First-principles data

hybrid DFT (HSE06) gives the O–As complex (O_C–As_Si) in 4H-silicon carbide in No. 186 (4H polytype, charge +2, spin 1/2, on the hexagonal site of C and the quasi-cubic site of Si, about Cs symmetry, nucleus: C with 4 Si at 1.86 to 1.90 Å, 4.62 Å from the atom with the most spin, mean of 2 alike) a principal ¹³C hyperfine value (smallest in size) of 10.9 MHz, a principal ¹³C hyperfine value (middle in size) of 10.9 MHz, a principal ¹³C hyperfine value (largest in size) of 16.2 MHz and a core-polarization part of the isotropic ¹³C hyperfine coupling of -1.60 MHz.